Simulation summary

Compound  Symmetry  System  Theory  Remark  Ionization potential [eV]  observed
bismuth selenoiodide (010) surface  Pnma  8.4-Å-thick slab  DFT-PBE  -  5.75  BiSeI (Pnma): ionisation energy = 6.3 eV (approximate; BiOI contamination observed on sample surface)
Ge$_6$Si (100) surface  C2/m  H-capped slab of thickness 16.3 Å  DFT-PBEsol  -  4.43  -
Li$_4$C$_2$PN$_3$ (110) surface  Amm2  6.0-Å-thick slab  DFT-PBE  -  4.72  -
lonsdaleite silicon (11$\bar{2}$0) surface  -  H-capped slab of thickness 3.8 Å  DFT-PBE  -  5.65  -
Mg2CdO3  Immm  (010) surface, 8.9 Å film  DFT-PBEsol  -  5.02  -
CdHg$_2$STe$_2$ (11$\bar{2}$0) surface  P3m1  9.1-Å-thick slab  DFT-PBE  -  5.26  -
Mg$_4$ZnO$_5$ (100) surface  C2/m  4.3-Å-thick slab  SCAN  -  4.52  -
orthorhombic tridymite (silica)  C222$_1$  (110) surface plane, 13.1-Å-thick slab  PBEsol+D3(BJ)  -  6.88  SiO2 (amorphous): ionisation energy = 9.4 eV
wurtzite CdTe  P63mc  (10-10) surface, 4.0 Å film  HSE06@PBE  -  5.74  CdTe (F-43m): ionisation energy = 5.78 eV
Si3N4  -  (0001) film, about 7 Å thick, with As for the outermost N  DFT-PBEsol  -  5.36  -
InGaO$_2$  -  ultrathin sheet  DFT-PBE  doubtful  7.31  -
In$_5$P$_3$As$_2$ (100) surface  I$\bar{4}$m2  6.3-Å-thick slab  PBE+D3(BJ)  -  5.10  -
rock-salt rubidium fluoride (001) surface  -  17.2-Å-thick slab  DFT-r2SCAN  -  6.02  -
zirconium oxysulfide (001) surface  P2$_1$3  5.6-Å-thick slab  DFT (LDA)  -  5.64  -
Bi3SbTe6  Cm  sheet, 2 layers  DFT (LDA)  -  5.13  -
In$_3$GaTe$_4$  -  ultrathin sheet  DFT-r2SCAN  doubtful  5.64  -
wurtzite InN  P63mc  (10-10) surface, 6.2 Å film  DFT-HSE06  -  5.77  -
In$_3$PAsSb (010) surface  Cm  4.4-Å-thick slab  DFT-PBEsol  -  5.08  -
In3P2As  Imm2  (100) surface, 6.3 Å film  revPBE  -  4.98  -
ordered Al$_{0.25}$Ga$_{0.75}$Te$_{0.25}$Se$_{0.25}$S$_{0.5}$  -  two-dimensional crystal  HSE06@PBE  doubtful  5.61  -
diamond-cubic germanium (110) surface  Fd$\bar{3}$m  H-capped slab of thickness 10.1 Å  RPBE  -  4.40  -
wurtzite aluminum arsenide (10$\bar{1}$0) surface  P6$_3$mc  13.9-Å-thick slab  DFT-PBE  -  5.32  AlAs (F-43m): ionisation energy = 6 eV
AlB$_2$N$_3$ (100) surface  Imm2  6.8-Å-thick slab  DFT (LDA)  -  5.83  -
In$_2$AsP (11$\bar{2}$0) surface  P3m1  8.4-Å-thick slab  DFT-r2SCAN  -  5.47  -